Calculated properties

Q: What does DFT (PBEsol) give for Mg₃MnO₄ (Pmmm) (-1.6% biaxial strain in the (010) plane)?
A: The net spin moment is 0.00 μB per atom.